Simulation summary

compound, space group, theory, average volume per atom [Å3/atom]
C₁₃H₂₀Cl₂N₂Ru, "Cc, monoclinic", r2SCAN+rVV10, 9
SnIn₅Ba₅, "P6̄m2, hexagonal", r2SCAN meta-GGA, 36
Pt₃PdSr₂Ge₄, "P4̄m2, tetragonal", r2SCAN meta-GGA, 20
Cs2MnI4, P21/m, r2SCAN+U+rVV10, 46
C9H14CuF3O3S, P-1, r2SCAN+rVV10, 9
Ba4AlNbO8, P21/c, r2SCAN meta-GGA, 17
Pt₃La₆Te, "P2₁/m, monoclinic", r2SCAN meta-GGA, 32
CaMgAu, P4/nmm, r2SCAN meta-GGA, 24